Relaxed structures from a DFT study of interstitial O near the interface of amorphous HfO2 on amorphous In2O3

They can include metastable forms and reference structures, such as a clean host or a free molecule. Learned potentials proposed many of the starting structures, and made any amorphous part.

A periodic cell (Hf40In52O159, charge +1, net moment 1 μB), relaxed in r2SCAN:
251
Lattice="11 0 0 0 11 0 0 0 26.2338" pbc="T T T"
O 10.877 9.49 0.007
Hf 7.714 8.119 0.246
O 9.544 7.144 0.272
O 5.807 9.401 0.296
O 10.999 4.587 0.421
Hf 5.716 5.398 0.365
O 1.058 0.853 0.549
In 1.862 5.66 0.493
O 3.992 6.353 0.48
In 9.819 0.22 0.644
O 7.719 0.873 0.742
O 2.718 3.665 0.995
O 2.751 9.708 1.086
In 4.166 8.23 1.304
In 5.731 0.282 1.416
In 0.754 2.918 1.411
O 3.788 1.254 1.592
O 6.662 7.027 1.629
O 8.671 9.341 1.678
O 9.902 1.991 1.87
In 10.78 8.288 1.867
In 7.907 2.838 2.038
O 1.646 7.257 1.985
O 5.598 4.561 2.16
In 2.115 0.175 2.43
O 6.083 1.978 2.639
In 4.18 3.046 2.705
O 1.002 4.801 2.933
O 0.194 10.211 3.018
O 8.226 4.652 3.149
O 1.389 1.977 3.284
O 4.345 7.458 3.312
O 5.697 10.134 3.285
In 7.606 9.155 3.417
In 6.449 5.985 3.485
In 10.136 5.38 3.632
In 2.397 6.392 3.715
O 10.16 7.504 3.779
In 10.297 1.415 3.894
O 8.245 1.919 4.04
O 3.477 4.492 4.174
O 2.689 10.548 4.476
In 6.347 0.928 4.563
O 7.325 7.526 4.554
O 4.347 1.985 4.656
O 10.41 3.377 4.741
In 1.533 3.612 4.686
In 4.268 9.049 4.75
In 0.784 9.544 4.949
O 7.894 10.433 5.004
O 2.257 8.014 5.139
In 8.24 3.629 5.303
O 6.358 5.031 5.412
O 9.249 5.426 5.645
O 1.286 5.563 5.644
O 10.753 0.5 5.686
In 4.784 3.705 5.808
In 9.042 7.458 5.879
In 3.186 0.862 6.113
O 6.739 2.41 6.208
O 5.117 10.716 6.186
O 10.419 8.981 6.449
O 1.853 2.612 6.496
O 4.622 7.907 6.521
In 9.03 10.609 6.669
In 2.651 6.75 6.866
In 10.778 5.006 7.1
In 5.97 6.332 7.146
O 4.118 5.183 7.213
O 7.486 7.918 7.275
In 0.347 1.573 7.542
O 4.219 2.327 7.456
O 9.8 3.138 7.595
O 1.902 10.928 7.593
In 5.97 1.286 7.785
O 9.998 6.766 7.846
In 5.728 9.286 7.843
O 7.434 10.775 8.105
O 1.516 5.06 8.33
O 10.15 0.077 8.428
In 2.927 3.584 8.473
O 1.877 7.781 8.477
In 0.343 9.167 8.537
O 7.196 5.143 8.554
O 4.706 10.904 8.992
In 8.336 7.094 9.077
O 5.693 7.601 9.097
In 8.46 3.289 9.201
O 1.479 2.159 9.408
O 6.536 2.376 9.53
In 2.654 0.289 9.572
O 9.571 8.815 9.696
O 9.526 5.088 9.8
In 1.713 6.276 9.991
In 8.653 10.758 9.986
O 3.947 4.321 10.133
In 5.946 4.548 10.143
O 10.727 4.792 10.26
O 1.357 9.91 10.395
O 9.352 1.894 10.585
In 5.587 0.777 10.799
O 6.676 9.966 10.835
In 0.367 2.778 11.125
O 7.876 7.292 11.144
In 5.675 7.995 11.116
O 3.291 7.252 11.19
O 3.615 1.088 11.292
O 7.69 4.224 11.318
O 0.484 7.156 11.44
O 1.745 4.671 11.622
O 5.681 5.94 11.743
In 9.685 8.233 11.784
In 1.919 8.676 11.97
O 9.032 10.28 12.039
In 3.701 5.341 12.139
O 6.729 1.181 12.443
In 8.262 2.595 12.431
In 7.627 5.859 12.734
O 1.027 1.61 12.807
O 10.234 3.67 12.785
In 0.228 5.513 12.93
In 3.083 2.159 13.001
O 5.781 8.634 13.141
O 4.485 3.63 13.163
In 7.129 10.239 13.163
O 0.182 9.013 13.323
O 9.476 6.767 13.375
O 3.142 9.088 13.563
In 10.242 10.829 13.634
O 9.264 1.606 14.014
O 7.202 3.465 14.193
O 3.984 6.079 14.198
O 1.546 4.012 14.273
O 3.668 0.996 14.608
Hf 0.155 2.649 14.59
O 6.702 5.997 14.595
O 8.783 9.38 14.619
O 0.778 6.458 14.745
Hf 4.531 8.109 14.758
Hf 5.413 4.291 14.864
In 2.245 10.447 14.852
O 6.888 0.346 15.123
O 0.496 0.544 15.179
Hf 10.457 7.987 15.156
Hf 7.945 2.2 15.63
O 9.689 3.628 15.637
Hf 2.419 5.508 15.55
O 1.206 8.841 15.726
O 6.247 8.447 15.783
O 3.586 3.86 15.947
O 3.884 9.75 16.083
Hf 4.933 0.629 16.208
O 9.206 6.516 16.248
O 5.904 2.6 16.28
O 3.353 7.2 16.345
Hf 7.149 6.82 16.469
Hf 8.055 10.05 16.483
O 9.145 0.797 16.574
O 0.91 2.46 16.598
O 5.704 5.344 16.742
O 10.005 9.287 16.866
Hf 9.404 4.725 17.282
Hf 0.098 0.799 17.422
O 1.732 5.066 17.384
Hf 2.262 8.523 17.405
O 8.053 3.218 17.482
O 6.255 10.721 17.479
O 3.651 1.171 17.628
Hf 2.576 3.133 17.668
O 7.807 8.36 17.765
O 1.497 10.42 17.881
Hf 6.261 3.975 18.042
O 0.651 7.482 18.116
O 7.667 5.605 18.257
O 4.409 3.437 18.57
O 10.608 4.452 18.789
Hf 9.915 8.617 18.817
O 8.491 10.371 18.807
O 10.067 1.575 19.043
O 1.49 1.685 18.957
Hf 6.574 9.675 19.135
O 3.172 9.066 19.194
Hf 2.924 0.162 19.384
Hf 1.202 5.83 19.377
O 5.831 7.843 19.359
O 3.133 6.301 19.547
O 2.135 3.901 19.648
O 9.047 7.205 19.908
O 4.97 10.726 19.914
Hf 0.232 2.934 20.147
O 6.14 4.46 20.1
Hf 7.145 6.402 20.224
O 10.502 9.908 20.242
Hf 8.944 0.59 20.435
Hf 4.098 3.66 20.543
Hf 4.025 7.683 20.5
O 7.208 1.796 20.597
O 0.495 7.422 20.632
O 3.665 1.698 20.796
O 7.2 10.235 21.06
O 0.282 4.902 21.186
O 1.923 10.757 21.209
O 8.437 5.125 21.285
O 9.582 2.477 21.359
Hf 5.634 0.77 21.548
O 5.475 6.655 21.482
Hf 0.843 9.099 21.72
Hf 7.454 3.487 21.844
Hf 9.904 6.522 21.842
O 1.091 2.463 21.998
O 3.197 4.717 21.984
O 7.798 7.576 22.006
O 2.779 8.085 22.024
O 5.377 2.84 22.161
O 9.335 0.112 22.382
O 10.012 8.514 22.632
O 4.262 10.911 22.731
Hf 2.48 1.063 22.82
Hf 8.059 9.544 22.896
Hf 1.325 4.433 23.021
O 6.452 4.793 23.188
O 0.683 6.457 23.178
Hf 10.231 1.779 23.302
Hf 6.45 6.816 23.373
O 6.791 0.332 23.522
O 8.213 2.791 23.538
Hf 4.441 4.399 23.631
O 6.155 8.848 23.622
O 0.821 0.594 23.838
O 2.994 2.821 23.815
O 1.152 9.041 23.807
O 9.261 6.261 23.9
O 4.526 6.45 23.9
O 10.767 3.645 24.019
Hf 2.612 7.313 23.978
O 2.501 5.219 24.518
Hf 5.022 10.291 24.541
Hf 10.474 7.863 24.684
O 8.584 8.994 24.802
O 3.15 0.433 24.85
O 3.514 8.902 24.931
O 9.35 1.12 25.033
Hf 7.419 1.758 25.104
In 9.411 4.741 25.34
O 6.894 6.566 25.382
O 5.013 3.844 25.502
Hf 1.756 10.125 25.526
O 5.491 1.08 25.605
O 1.28 7.354 25.587
In 3.56 2.229 25.882
O 7.788 3.653 26.214

A periodic cell (Hf40In52O159, charge +2), relaxed in r2SCAN:
251
Lattice="11 0 0 0 11 0 0 0 26.2338" pbc="T T T"
O 7.786 3.679 0.013
O 10.863 9.498 0.001
Hf 7.714 8.116 0.215
Hf 5.733 5.384 0.343
O 9.542 7.138 0.257
O 5.82 9.408 0.313
O 0 4.57 0.428
In 1.857 5.649 0.468
O 3.999 6.324 0.509
In 9.808 0.23 0.649
O 1.039 0.841 0.582
O 7.71 0.9 0.764
O 2.721 3.65 1.003
O 2.731 9.686 1.099
In 4.178 8.232 1.259
In 5.719 0.301 1.416
In 0.752 2.9 1.422
O 3.778 1.245 1.607
O 6.678 7.017 1.624
O 8.668 9.339 1.662
In 10.758 8.277 1.849
O 9.895 1.983 1.927
O 1.577 7.205 1.99
In 7.912 2.846 2.086
O 5.657 4.51 2.134
In 2.105 0.139 2.455
O 6.1 1.959 2.697
In 4.202 3.034 2.696
O 1.035 4.735 2.933
O 0.206 10.129 3.047
O 8.282 4.64 3.231
O 1.359 1.927 3.317
O 4.309 7.484 3.281
In 7.5 9.161 3.324
O 5.641 10.162 3.292
In 6.494 5.915 3.452
In 10.206 5.322 3.697
In 2.429 6.38 3.681
O 10.088 7.442 3.753
In 10.293 1.41 3.949
O 8.262 1.93 4.135
O 3.532 4.505 4.161
O 7.161 7.557 4.501
O 2.664 10.517 4.518
In 6.351 0.908 4.594
O 4.285 1.982 4.665
In 1.62 3.569 4.658
O 10.46 3.404 4.832
In 4.253 9.027 4.753
In 0.768 9.483 4.988
O 7.901 10.353 4.976
O 2.26 7.969 5.156
O 6.419 4.996 5.412
In 8.288 3.605 5.453
O 1.284 5.522 5.604
In 8.942 7.499 5.619
O 10.726 0.386 5.699
In 4.813 3.676 5.813
O 9.302 5.492 5.831
In 3.165 0.844 6.127
O 6.668 2.396 6.22
O 5.103 10.705 6.187
O 1.775 2.622 6.529
O 10.388 8.799 6.512
O 4.635 7.898 6.556
In 8.997 10.48 6.682
In 2.636 6.695 6.863
In 10.869 4.752 7.041
In 6.006 6.308 7.088
O 4.163 5.17 7.196
O 7.588 7.836 7.209
O 9.584 3.001 7.407
In 0.29 1.521 7.53
O 4.172 2.292 7.471
O 1.871 10.907 7.619
In 5.956 1.286 7.819
In 5.682 9.302 7.841
O 7.4 10.724 8.097
O 1.586 5.109 8.261
O 10.116 0.035 8.421
O 1.809 7.776 8.442
In 2.917 3.572 8.493
O 9.944 6.16 8.519
O 7.199 5.146 8.589
In 0.385 9.255 8.591
O 4.687 10.893 9.006
O 5.852 7.637 9.121
In 8.48 3.342 9.219
In 8.098 7.19 9.154
O 1.442 2.158 9.386
O 6.523 2.377 9.55
In 2.651 0.332 9.59
O 10.381 4.239 9.662
O 9.553 8.761 9.661
O 10.351 5.654 9.812
In 1.713 6.316 9.974
In 8.629 10.751 10.002
O 3.93 4.34 10.137
In 5.942 4.51 10.168
O 1.376 9.934 10.424
O 9.314 1.83 10.567
In 5.585 0.774 10.824
O 6.66 9.961 10.85
In 0.353 2.835 11.11
O 7.789 4.269 11.223
O 3.331 7.289 11.171
O 7.857 7.317 11.229
In 5.629 7.987 11.176
O 3.618 1.132 11.286
O 1.647 4.723 11.512
O 0.536 7.196 11.492
O 5.681 5.909 11.753
In 9.702 8.226 11.792
In 1.938 8.703 12.006
O 9.035 10.255 12.036
In 3.664 5.348 12.125
In 8.267 2.611 12.385
O 6.742 1.19 12.451
O 10.22 3.71 12.742
O 1.021 1.655 12.787
In 7.641 5.832 12.763
In 3.075 2.164 13.013
In 0.225 5.539 12.966
O 4.457 3.654 13.146
O 5.767 8.661 13.165
In 7.138 10.242 13.181
O 0.183 9.04 13.343
O 9.481 6.775 13.388
O 3.15 9.125 13.583
In 10.237 10.854 13.621
O 9.269 1.642 13.988
O 7.205 3.534 14.133
O 1.535 4.061 14.225
O 3.961 6.107 14.178
O 3.664 1.012 14.612
Hf 0.15 2.677 14.577
O 6.679 6.048 14.597
O 8.778 9.412 14.627
O 0.77 6.49 14.77
Hf 4.53 8.137 14.785
Hf 5.396 4.333 14.85
In 2.24 10.472 14.882
O 6.889 0.381 15.121
O 0.489 0.574 15.163
Hf 10.456 8.028 15.172
Hf 7.941 2.244 15.591
O 9.688 3.675 15.604
Hf 2.412 5.541 15.555
O 1.21 8.863 15.739
O 6.245 8.488 15.799
O 3.571 3.886 15.927
O 3.888 9.776 16.096
Hf 4.935 0.659 16.209
O 5.901 2.644 16.236
O 9.201 6.555 16.25
O 3.352 7.221 16.352
Hf 7.147 6.857 16.474
Hf 8.053 10.1 16.491
O 9.136 0.852 16.557
O 0.902 2.488 16.577
O 5.694 5.376 16.733
O 10.012 9.352 16.872
Hf 9.405 4.755 17.268
Hf 0.088 0.823 17.414
O 8.047 3.256 17.445
O 1.72 5.089 17.382
Hf 2.256 8.541 17.423
O 6.255 10.76 17.483
O 3.652 1.204 17.624
Hf 2.566 3.158 17.663
O 7.817 8.395 17.768
O 1.502 10.449 17.869
Hf 6.256 4.006 18.028
O 0.635 7.508 18.116
O 7.663 5.631 18.248
O 4.402 3.473 18.554
O 10.598 4.471 18.783
Hf 9.902 8.647 18.814
O 8.482 10.409 18.805
O 1.482 1.714 18.942
O 10.062 1.595 19.042
Hf 6.568 9.704 19.136
O 3.163 9.095 19.203
Hf 2.918 0.19 19.38
Hf 1.19 5.851 19.376
O 5.83 7.868 19.355
O 3.12 6.332 19.532
O 2.128 3.924 19.644
O 9.047 7.223 19.905
O 4.963 10.752 19.911
Hf 0.223 2.956 20.145
O 6.14 4.479 20.088
Hf 7.144 6.421 20.214
O 10.493 9.927 20.243
Hf 8.938 0.615 20.438
Hf 4.093 3.684 20.532
Hf 4.021 7.702 20.494
O 7.202 1.816 20.6
O 0.497 7.439 20.636
O 3.661 1.723 20.786
O 7.191 10.257 21.062
O 0.273 4.921 21.184
O 1.916 10.782 21.206
O 8.428 5.148 21.285
O 9.573 2.5 21.362
Hf 5.623 0.796 21.544
O 5.47 6.668 21.475
Hf 0.841 9.118 21.715
Hf 7.45 3.506 21.845
Hf 9.899 6.541 21.839
O 1.082 2.48 21.998
O 3.191 4.733 21.981
O 7.793 7.601 22
O 2.782 8.105 22.023
O 5.37 2.864 22.155
O 9.325 0.134 22.388
O 10.013 8.533 22.631
O 4.255 10.934 22.735
Hf 2.462 1.076 22.824
Hf 8.053 9.564 22.893
Hf 1.316 4.448 23.017
O 6.447 4.807 23.188
O 0.683 6.476 23.179
Hf 10.22 1.8 23.308
Hf 6.441 6.83 23.356
O 6.784 0.349 23.535
O 8.201 2.81 23.548
Hf 4.436 4.406 23.621
O 6.153 8.86 23.632
O 0.807 0.616 23.847
O 2.991 2.829 23.815
O 1.161 9.06 23.804
O 9.262 6.275 23.896
O 4.521 6.458 23.901
O 10.759 3.667 24.02
Hf 2.614 7.327 23.97
O 2.495 5.229 24.52
Hf 5.02 10.31 24.533
Hf 10.479 7.875 24.672
O 8.586 9.005 24.797
O 3.136 0.434 24.862
O 3.524 8.902 24.951
O 9.34 1.149 25.05
Hf 7.411 1.784 25.116
In 9.411 4.763 25.351
O 6.889 6.569 25.368
O 5.018 3.837 25.49
Hf 1.75 10.118 25.537
O 5.483 1.089 25.617
O 1.286 7.374 25.587
In 3.553 2.232 25.878

A periodic cell (Hf40In52O159, charge +2), relaxed in r2SCAN:
251
Lattice="11 0 0 0 11 0 0 0 26.2338" pbc="T T T"
O 10.875 9.499 0.011
Hf 7.718 8.14 0.219
Hf 5.601 5.461 0.322
O 9.522 7.165 0.285
O 5.823 9.469 0.279
O 10.965 4.578 0.446
In 1.819 5.667 0.529
O 3.901 6.418 0.53
In 9.812 0.231 0.623
O 1.064 0.834 0.563
O 7.72 0.885 0.744
O 2.715 3.669 0.991
O 2.744 9.651 1.128
In 5.731 0.343 1.401
In 0.76 2.887 1.375
In 4.296 8.283 1.355
O 3.786 1.268 1.597
O 6.523 7.167 1.636
O 8.658 9.364 1.673
O 9.906 1.979 1.88
In 10.723 8.347 1.879
In 7.928 2.856 2.034
O 5.594 4.59 2.102
O 1.501 7.224 2.059
In 2.126 0.161 2.443
O 6.105 2.015 2.653
In 4.196 3.067 2.699
O 1.049 4.819 2.896
O 8.247 4.686 3.106
O 0.21 10.196 3.075
O 1.387 1.981 3.271
In 7.495 9.193 3.346
O 5.636 10.185 3.266
In 6.486 5.954 3.428
O 4.268 7.513 3.354
In 10.161 5.361 3.576
O 10.038 7.472 3.716
In 2.399 6.452 3.781
In 10.309 1.42 3.898
O 8.27 1.962 4.083
O 3.518 4.523 4.177
O 7.165 7.575 4.506
O 2.703 10.577 4.493
In 6.36 0.961 4.577
In 1.589 3.624 4.649
O 4.361 2.017 4.659
O 10.449 3.445 4.692
In 4.255 9.071 4.799
In 0.823 9.599 5.036
O 7.898 10.412 4.982
O 2.265 8.053 5.266
In 8.299 3.626 5.402
O 6.418 5.025 5.379
O 1.304 5.598 5.567
In 8.988 7.551 5.615
O 10.737 0.472 5.686
O 9.257 5.52 5.672
In 4.808 3.733 5.822
In 3.224 0.883 6.122
O 6.719 2.429 6.218
O 5.137 10.736 6.187
O 1.856 2.575 6.433
O 10.401 8.898 6.479
O 4.649 7.949 6.582
In 9.017 10.559 6.679
In 10.783 4.965 7.002
In 6.069 6.398 7.026
In 2.658 6.729 6.982
O 7.623 7.957 7.167
O 9.667 3.091 7.314
O 4.244 5.226 7.261
In 0.359 1.584 7.502
O 4.223 2.351 7.472
O 1.912 10.882 7.583
In 5.75 9.356 7.827
In 6.018 1.385 7.855
O 1.592 5.028 8.121
O 7.435 10.8 8.142
O 10.118 6.465 8.339
O 10.155 0.127 8.402
In 2.937 3.579 8.531
O 7.336 5.204 8.518
In 0.419 9.267 8.546
O 1.714 7.668 8.572
In 8.299 7.206 9.045
O 4.745 10.971 9.015
O 5.938 7.653 9.057
In 8.703 3.404 9.164
O 1.51 2.13 9.355
In 2.678 0.325 9.585
O 6.609 2.507 9.571
In 0.735 6.018 9.738
O 9.59 8.886 9.664
O 10.482 4.247 9.835
In 5.943 4.625 9.948
In 8.668 10.836 9.995
O 4.004 4.191 10.183
O 1.394 9.933 10.403
O 9.248 1.849 10.625
In 5.572 0.883 10.839
O 6.562 9.988 10.968
In 0.353 2.852 11.09
O 7.903 4.286 11.099
O 7.868 7.523 11.128
In 5.54 8.037 11.072
O 3.524 7.372 11.219
O 3.596 1.121 11.324
O 1.615 4.74 11.522
O 8.641 5.362 11.479
O 0.452 7.133 11.461
O 5.777 5.882 11.647
In 9.777 8.352 11.767
In 2.007 8.603 11.883
In 3.651 5.372 11.991
O 9.024 10.32 12.036
O 6.746 1.217 12.457
In 8.278 2.624 12.48
O 0.961 1.633 12.771
O 10.185 3.675 12.835
In 3.026 2.203 13.029
In 0.131 5.527 12.959
In 7.416 6.538 12.983
O 4.423 3.683 13.137
O 6.026 8.373 13.188
In 7.144 10.238 13.177
O 0.314 9.103 13.266
O 9.465 7.013 13.448
O 3.27 9.079 13.508
In 10.317 10.888 13.569
O 9.26 1.598 14.041
O 3.956 6.08 14.146
O 7.156 3.422 14.164
O 1.541 3.998 14.226
O 3.652 0.983 14.585
Hf 0.133 2.656 14.609
O 8.83 9.447 14.619
O 6.643 5.96 14.742
O 0.724 6.438 14.757
Hf 4.527 8.067 14.786
In 2.247 10.401 14.761
Hf 5.37 4.262 14.855
O 6.868 0.323 15.111
O 0.529 0.559 15.173
Hf 10.428 8.019 15.173
Hf 2.402 5.501 15.517
Hf 7.925 2.199 15.637
O 9.66 3.644 15.633
O 1.208 8.843 15.703
O 6.243 8.441 15.819
O 3.559 3.844 15.922
O 3.858 9.735 16.078
Hf 4.903 0.611 16.202
O 5.883 2.586 16.274
O 9.152 6.536 16.273
O 3.349 7.19 16.321
Hf 8.056 10.06 16.49
O 9.133 0.807 16.581
O 0.876 2.485 16.608
Hf 7.099 6.823 16.6
O 5.648 5.321 16.811
O 9.998 9.294 16.883
Hf 9.385 4.731 17.285
Hf 0.092 0.798 17.417
O 1.743 5.075 17.37
Hf 2.261 8.54 17.39
O 8.036 3.224 17.476
O 6.247 10.728 17.478
O 3.623 1.155 17.613
Hf 2.559 3.135 17.666
O 7.808 8.376 17.804
O 1.466 10.405 17.905
Hf 6.24 3.954 18.067
O 0.653 7.489 18.108
O 7.657 5.588 18.305
O 4.392 3.395 18.578
O 10.606 4.464 18.781
Hf 9.922 8.623 18.84
O 8.482 10.388 18.809
O 10.065 1.579 19.039
O 1.486 1.689 18.952
Hf 6.566 9.681 19.137
O 3.171 9.061 19.185
Hf 2.912 0.16 19.385
Hf 1.199 5.839 19.366
O 5.825 7.834 19.354
O 2.122 3.908 19.643
O 3.132 6.294 19.561
O 9.039 7.21 19.921
O 4.956 10.727 19.915
Hf 0.223 2.943 20.142
O 6.104 4.469 20.121
Hf 7.13 6.406 20.252
O 10.489 9.915 20.264
Hf 8.938 0.598 20.431
Hf 4.076 3.658 20.544
Hf 4.015 7.688 20.505
O 7.195 1.799 20.592
O 0.487 7.436 20.627
O 3.649 1.695 20.804
O 7.187 10.233 21.062
O 0.276 4.915 21.187
O 1.919 10.749 21.211
O 8.428 5.127 21.294
O 9.575 2.484 21.351
Hf 5.622 0.772 21.547
O 5.464 6.683 21.517
Hf 0.841 9.099 21.736
Hf 7.444 3.485 21.841
Hf 9.898 6.527 21.842
O 1.085 2.468 21.995
O 3.192 4.73 21.99
O 7.796 7.579 22.015
O 2.775 8.071 22.042
O 5.365 2.84 22.168
O 9.319 0.121 22.383
O 10.008 8.519 22.644
O 4.252 10.911 22.733
Hf 2.472 1.061 22.819
Hf 8.05 9.554 22.891
Hf 1.319 4.441 23.021
O 6.451 4.791 23.191
O 0.668 6.464 23.194
Hf 10.233 1.78 23.29
Hf 6.464 6.812 23.391
O 6.78 0.328 23.516
O 8.214 2.793 23.53
Hf 4.439 4.392 23.62
O 6.162 8.84 23.652
O 0.814 0.588 23.827
O 2.991 2.818 23.815
O 1.155 9.032 23.826
O 9.239 6.269 23.909
O 10.769 3.644 24.025
O 4.548 6.432 23.975
Hf 2.619 7.309 24.001
O 2.489 5.221 24.523
Hf 5.026 10.306 24.538
Hf 10.47 7.865 24.687
O 8.586 9.014 24.806
O 3.142 0.427 24.869
O 3.522 8.905 24.936
O 9.353 1.121 25.023
Hf 7.426 1.77 25.099
In 9.401 4.725 25.323
O 6.898 6.558 25.415
O 4.989 3.867 25.507
Hf 1.775 10.097 25.545
O 5.486 1.119 25.59
O 1.271 7.355 25.609
In 3.553 2.236 25.874
O 7.822 3.612 26.199

A periodic cell (Hf40In52O159, charge +2), relaxed in r2SCAN:
251
Lattice="11 0 0 0 11 0 0 0 26.2338" pbc="T T T"
O 10.874 9.501 0.011
Hf 7.718 8.142 0.219
Hf 5.598 5.464 0.322
O 9.521 7.167 0.285
O 5.822 9.471 0.278
O 10.965 4.58 0.446
In 1.818 5.67 0.53
O 3.899 6.422 0.531
In 9.812 0.233 0.623
O 1.064 0.836 0.562
O 7.719 0.887 0.744
O 2.714 3.671 0.991
O 2.744 9.652 1.129
In 5.73 0.345 1.401
In 0.759 2.889 1.375
In 4.297 8.285 1.357
O 3.785 1.269 1.597
O 6.52 7.171 1.636
O 8.657 9.365 1.673
O 9.905 1.981 1.879
In 10.721 8.349 1.88
In 7.928 2.858 2.033
O 5.593 4.593 2.102
O 1.5 7.226 2.06
In 2.126 0.163 2.443
O 6.104 2.017 2.653
In 4.194 3.069 2.699
O 1.048 4.821 2.896
O 8.246 4.688 3.105
O 0.209 10.199 3.075
O 1.386 1.983 3.271
In 7.494 9.194 3.346
O 5.635 10.186 3.265
In 6.484 5.956 3.428
O 4.266 7.514 3.355
In 10.16 5.362 3.576
O 10.037 7.473 3.716
In 2.397 6.454 3.781
In 10.308 1.421 3.898
O 8.269 1.963 4.082
O 3.517 4.524 4.177
O 7.164 7.576 4.507
O 2.702 10.578 4.493
In 6.358 0.963 4.577
In 1.588 3.625 4.649
O 4.36 2.018 4.659
O 10.448 3.446 4.691
In 4.254 9.072 4.8
In 0.821 9.6 5.036
O 7.897 10.414 4.982
O 2.264 8.055 5.267
In 8.298 3.627 5.403
O 6.417 5.026 5.378
O 1.303 5.6 5.568
In 8.987 7.553 5.615
O 10.736 0.474 5.686
O 9.256 5.521 5.673
In 4.807 3.735 5.821
In 3.223 0.885 6.121
O 6.718 2.43 6.218
O 5.136 10.736 6.187
O 1.854 2.577 6.433
O 10.399 8.9 6.479
O 4.648 7.95 6.583
In 9.016 10.561 6.678
In 10.782 4.966 7.002
In 6.068 6.399 7.026
In 2.657 6.73 6.982
O 7.622 7.959 7.167
O 9.666 3.092 7.314
O 4.243 5.227 7.261
In 0.358 1.586 7.502
O 4.222 2.352 7.472
O 1.911 10.883 7.583
In 5.749 9.357 7.827
In 6.016 1.386 7.855
O 1.591 5.03 8.121
O 7.434 10.801 8.142
O 10.117 6.467 8.339
O 10.153 0.129 8.402
In 2.936 3.58 8.531
O 7.335 5.205 8.518
In 0.417 9.268 8.545
O 1.713 7.669 8.572
In 8.298 7.207 9.044
O 4.744 10.972 9.015
O 5.937 7.654 9.057
In 8.702 3.405 9.164
O 1.509 2.131 9.356
In 2.677 0.326 9.584
O 6.608 2.508 9.571
In 0.734 6.019 9.738
O 9.589 8.888 9.664
O 10.482 4.248 9.834
In 5.941 4.625 9.947
In 8.667 10.837 9.995
O 4.002 4.191 10.183
O 1.392 9.934 10.403
O 9.247 1.85 10.626
In 5.571 0.883 10.838
O 6.562 9.989 10.967
In 0.352 2.854 11.09
O 7.902 4.287 11.099
O 7.868 7.523 11.128
In 5.539 8.038 11.072
O 3.523 7.373 11.219
O 3.596 1.122 11.324
O 1.613 4.742 11.523
O 8.64 5.362 11.482
O 0.451 7.134 11.461
O 5.775 5.883 11.647
In 9.776 8.354 11.767
In 2.006 8.604 11.883
In 3.65 5.373 11.991
O 9.024 10.321 12.036
O 6.744 1.218 12.457
In 8.277 2.625 12.48
O 0.96 1.635 12.771
O 10.184 3.676 12.835
In 3.025 2.204 13.028
In 0.13 5.528 12.96
In 7.415 6.539 12.983
O 4.422 3.684 13.137
O 6.025 8.375 13.188
In 7.143 10.239 13.177
O 0.313 9.104 13.266
O 9.464 7.015 13.449
O 3.269 9.08 13.508
In 10.316 10.89 13.568
O 9.259 1.599 14.041
O 3.955 6.082 14.147
O 7.155 3.423 14.164
O 1.539 4 14.227
O 3.651 0.984 14.585
Hf 0.132 2.658 14.609
O 8.829 9.449 14.62
O 6.643 5.962 14.742
O 0.723 6.44 14.757
Hf 4.526 8.068 14.785
In 2.246 10.402 14.76
Hf 5.369 4.263 14.855
O 6.867 0.324 15.111
O 0.529 0.561 15.173
Hf 10.427 8.021 15.173
Hf 2.401 5.503 15.517
Hf 7.924 2.201 15.637
O 9.659 3.645 15.634
O 1.208 8.845 15.703
O 6.242 8.442 15.819
O 3.558 3.846 15.923
O 3.857 9.737 16.078
Hf 4.902 0.613 16.202
O 5.882 2.587 16.274
O 9.152 6.537 16.274
O 3.349 7.191 16.321
Hf 8.055 10.061 16.491
O 9.132 0.808 16.581
O 0.875 2.487 16.608
Hf 7.099 6.824 16.6
O 5.647 5.322 16.811
O 9.997 9.295 16.884
Hf 9.384 4.733 17.285
Hf 0.092 0.8 17.417
O 1.742 5.077 17.37
Hf 2.261 8.541 17.39
O 8.035 3.225 17.477
O 6.247 10.73 17.478
O 3.622 1.157 17.613
Hf 2.558 3.137 17.666
O 7.807 8.378 17.804
O 1.465 10.406 17.906
Hf 6.239 3.956 18.067
O 0.652 7.491 18.108
O 7.656 5.59 18.305
O 4.391 3.396 18.579
O 10.605 4.465 18.781
Hf 9.922 8.624 18.84
O 8.482 10.389 18.809
O 10.064 1.58 19.039
O 1.485 1.691 18.952
Hf 6.565 9.682 19.137
O 3.171 9.063 19.185
Hf 2.911 0.161 19.385
Hf 1.198 5.841 19.367
O 5.824 7.835 19.354
O 2.121 3.909 19.643
O 3.131 6.296 19.561
O 9.038 7.212 19.921
O 4.955 10.728 19.915
Hf 0.223 2.944 20.142
O 6.103 4.471 20.122
Hf 7.129 6.408 20.253
O 10.488 9.917 20.264
Hf 8.937 0.6 20.431
Hf 4.075 3.659 20.544
Hf 4.014 7.689 20.505
O 7.194 1.801 20.591
O 0.486 7.438 20.627
O 3.648 1.697 20.804
O 7.186 10.235 21.061
O 0.276 4.917 21.187
O 1.918 10.751 21.211
O 8.428 5.128 21.294
O 9.574 2.486 21.351
Hf 5.621 0.774 21.547
O 5.464 6.685 21.517
Hf 0.84 9.101 21.736
Hf 7.443 3.487 21.841
Hf 9.896 6.528 21.842
O 1.084 2.47 21.995
O 3.191 4.732 21.99
O 7.796 7.581 22.015
O 2.774 8.072 22.042
O 5.364 2.841 22.168
O 9.318 0.123 22.383
O 10.008 8.521 22.644
O 4.251 10.913 22.733
Hf 2.471 1.063 22.82
Hf 8.049 9.556 22.891
Hf 1.317 4.442 23.021
O 6.45 4.793 23.191
O 0.666 6.466 23.194
Hf 10.232 1.781 23.29
Hf 6.464 6.813 23.392
O 6.779 0.33 23.515
O 8.213 2.794 23.529
Hf 4.438 4.394 23.62
O 6.161 8.841 23.652
O 0.813 0.59 23.827
O 2.99 2.82 23.815
O 1.154 9.034 23.826
O 9.238 6.271 23.909
O 10.768 3.645 24.025
O 4.548 6.434 23.977
Hf 2.619 7.31 24.002
O 2.488 5.222 24.523
Hf 5.025 10.307 24.538
Hf 10.469 7.867 24.687
O 8.585 9.015 24.806
O 3.141 0.428 24.869
O 3.521 8.906 24.936
O 9.352 1.122 25.023
Hf 7.425 1.772 25.099
In 9.4 4.728 25.324
O 6.897 6.56 25.416
O 4.988 3.869 25.507
Hf 1.774 10.098 25.546
O 5.485 1.121 25.589
O 1.27 7.357 25.61
In 3.551 2.237 25.874
O 7.821 3.613 26.199
